Computed values

Q: What does DFT (r2SCAN) give for SrBiGaO4 (Cmcm)?
A: The average QTAIM charge of Sr is 1.65 e, the average QTAIM charge of Bi is 1.84 e, the average QTAIM charge of Ga is 1.85 e and the average QTAIM charge of O is -1.33 e.

Task: estimate the DFT (r2SCAN) result for BaLaF6 (P-1).
Answer: average QTAIM charge of Ba 1.75 e, average QTAIM charge of La 2.39 e and average QTAIM charge of F -0.69 e

Task: estimate the r2SCAN+rVV10 result for La3RhSe2 (I4/mmm).
Answer: average QTAIM charge of La 1.52 e, average QTAIM charge of Rh -1.75 e and average QTAIM charge of Se -1.41 e

Task: estimate the DFT (r2SCAN) result for YRhZn (P-62m).
Answer: average QTAIM charge of Y 1.65 e, average QTAIM charge of Rh -1.53 e and average QTAIM charge of Zn -0.12 e

Task: estimate the DFT (r2SCAN) result for HfVFe4 (F-43m).
Answer: average QTAIM charge of Hf 1.40 e, average QTAIM charge of V 0.79 e and average QTAIM charge of Fe -0.55 e

Q: What does r2SCAN+rVV10 give for C14H12N2O6Zn (C2/c)?
A: The average QTAIM charge of N is -0.50 e, the average QTAIM charge of H is 0.28 e, the average QTAIM charge of Zn is 1.41 e, the average QTAIM charge of C is 0.28 e and the average QTAIM charge of O is -1.27 e.

Q: What does DFT (r2SCAN) give for CaFeZnP (P4/nmm)?
A: The average QTAIM charge of Ca is 1.38 e, the average QTAIM charge of Fe is 0.40 e, the average QTAIM charge of Zn is -0.45 e and the average QTAIM charge of P is -1.33 e.

Q: What does DFT (r2SCAN) give for La3IrPt2Ga3 (P-62m)?
A: The average QTAIM charge of La is 1.49 e, the average QTAIM charge of Ir is -1.57 e, the average QTAIM charge of Pt is -1.53 e and the average QTAIM charge of Ga is 0.05 e.

Task: estimate the DFT (r2SCAN) result for Sc4MgRu3 (P4/mmm).
Answer: average QTAIM charge of Sc 1.42 e, average QTAIM charge of Mg -0.04 e and average QTAIM charge of Ru -1.88 e

Task: estimate the DFT (r2SCAN) result for La2AuGa2 (C2/m).
Answer: average QTAIM charge of La 1.43 e, average QTAIM charge of Au -1.33 e and average QTAIM charge of Ga -0.77 e

Task: estimate the DFT (r2SCAN) result for Li5SbSe4 (Immm).
Answer: average QTAIM charge of Li 0.89 e, average QTAIM charge of Sb 1.04 e and average QTAIM charge of Se -1.37 e

Task: estimate the DFT (r2SCAN) result for Hf3ZrGe2 (Fmm2).
Answer: average QTAIM charge of Hf 0.73 e, average QTAIM charge of Zr 0.99 e and average QTAIM charge of Ge -1.60 e